First-principles data

With PET-OMat-S (machine-learned potential), we obtain for Fe₇Co (space group Pmmm, no. 47) a volume of 11.5 Å³/atom.